Compound  Symmetry  Case  Method  Remark  Calculated band gap [eV]  lab value
cubic NaBaCdSb  P-43m, cubic  -  mBEEF  -  0.00  -
IrPdNi4Ge4Si2  I4mm  +2.4% biaxial strain in the (100) plane  DFT-HSE06  -  0.00  -
cubic CrMn2Cu  Fm-3m, cubic  -  DFT-PBEsol  doubtful  0.00  -
orthorhombic In4AlP3Sb2  Imm2, orthorhombic  -  DFT-HSE06  -  0.76  -
Sn4SSeTe2  C2/m  -  LAK  -  0.00  -
fcc iron  Fm-3m, cubic  under uniaxial strain of -1.5% in the [110] direction, other dimensions fixed  DFT-r2SCAN  -  0.00  unstrained Fe (gamma, Fm-3m): band gap 0 eV (metallic, no gap)
Ga3Al3N5P  Pmm2  -0.5% uniaxial strain along [010]  r2SCAN-L  -  0.00  -
orthorhombic CaCdCu4O6  Pmm2, orthorhombic  -0.5% biaxial strain parallel to (001)  DFT-r2SCAN  -  0.00  -
In2AlP2Sb  P-3m1  -  DFT-HSE06  -  0.00  -
rhombohedral BaBi2In2O7  R32, rhombohedral  -  ωB97X  -  8.80  -
orthorhombic In3GaP3Sb  Amm2, orthorhombic  -  DFT (LDA)  -  0.16  -
tetragonal Ba2PrRuO6  P4/mmm, tetragonal  uniaxial [100] strain of +3%  DFT-HSE06  -  0.00  -